DFT results

According to r2SCAN+rVV10, a free-standing (001) film of 6 cation layers cut from polar orthorhombic (Pca21) HfO2 (polar axis c, with 1 × (NH2⁻ added on the positive face and H⁺ added on the negative face) per 26 Å² cell) (remark: not checked against measurements) has a σ_surf along the 5.01 Å cell vector (tension-positive convention) of 1.68 N/m, a surface stress perpendicular to the 5.01 Å cell edge (tensile positive) of -0.92 N/m and a shear surface stress abs(f_12) (axis 1 along the 5.01 Å lattice vector) of 2.54 N/m.